Within optB88-vdW//rev-vdW-DF2, IrCl(CO)3 on the silicon-terminated IrSi(011) surface, Miller index referred to axes b < a < c (remark: the same calculation in rev-vdW-DF2 missed its lab check; some starts fell apart, so it may be short-lived) is found to have an E_ad (negative = bound) of -2.88 eV and a ΔE_f (vs. Ir(s), CH4(g), H2O(g), HCl(g), H2(g)) of 3.04 eV.